Calculated properties

| Crystal | Space group | Theory | Cell volume per atom [Å3/atom] |
|---|---|---|---|
| Cs4EuMg3F12 | R-3m | r2SCAN | 18 |
| tetragonal ordered Hf0.5Zr0.5Rh3 | #123 | r2SCAN | 15 |
| monoclinic C10H16Cl2Si2 | #14 | r²SCAN+rVV10 | 11 |
| orthorhombic PdSe8Cl2 | #61 | r²SCAN+rVV10 | 27 |